[DFT-HSE06] low quartz (silicon dioxide), pair made of carbon incorporated on the oxygen sublattice and magnesium incorporated on the silicon sublattice (CO–MgSi), charge -1, spin 1/2, about C1 symmetry, nucleus: C with 1 O at 1.40 Å, 1 Si at 1.79 Å and 1 Mg at 2.06 Å, part of the defect and with the most spin: A_iso(¹³C) = 84.8 MHz, axial component b of the carbon-13 hyperfine tensor (A∥ = a + 2b) = 68.6 MHz, N↑ − N↓ in the atom's Voronoi cell = 0.753 electrons, local s-channel spin population (PAW-sphere projection) = 0.025 electrons, integrated p spin density inside the atomic PAW sphere = 0.362 electrons
[r²SCAN on HSE06 geometries] 4H-SiC (P63mc), N on C's site next to interstitial H, 4H polytype, charge +1, spin 1/2, on the quasi-cubic site of C, about Cs symmetry, nucleus: C with 4 Si at 1.87 to 1.90 Å, 2.32 Å from the atom with the most spin, mean of 2 alike (remark: this charge is never the stable one; in a test radical the isotropic part was over 25% off the all-electron value): A_iso(¹³C) = 20.1 MHz, axial component b of the carbon-13 hyperfine tensor (A∥ = a + 2b) = 5.01 MHz
[DFT-HSE06] alpha-Al2O3 (R-3c), C on O's site next to a vacancy of O, charge +1, spin 1/2, about C1 symmetry, nucleus: C with 4 Al at 1.87 to 2.08 Å, part of the defect and with the most spin: A_iso(¹³C) = 40.2 MHz, axial component b of the carbon-13 hyperfine tensor (A∥ = a + 2b) = 65.5 MHz, N↑ − N↓ in the atom's Voronoi cell = 0.748 electrons, local s-channel spin population (PAW-sphere projection) = 0.019 electrons, integrated p spin density inside the atomic PAW sphere = 0.376 electrons
[r²SCAN on HSE06 geometries] diamond cubic Si (Fd-3m), Sb on Si's site next to interstitial C, charge 0, spin 1/2, about Cs symmetry, nucleus: C with 3 Si at 1.77 to 1.80 Å, part of the defect, 1.77 Å from the atom with the most spin (remark: rough, as it's sensitive to the k-mesh; in a test radical the isotropic part was over 25% off the all-electron value): A_iso(¹³C) = 7.07 MHz, axial component b of the carbon-13 hyperfine tensor (A∥ = a + 2b) = 1.58 MHz
[PBEsol on HSE06 geometries] carbon (Fd-3m, #227), substitutional aluminum atom (AlC), charge +1, spin 1, about C3v symmetry, nucleus: C with 4 C at 1.53 to 1.54 Å, 3.73 Å from the atom with the most spin, mean of 6 alike (remark: probably depends on the cell's size): A_iso(¹³C) = 0.76 MHz, axial component b of the carbon-13 hyperfine tensor (A∥ = a + 2b) = 0.84 MHz, N↑ − N↓ in the atom's Voronoi cell = 0.011 electrons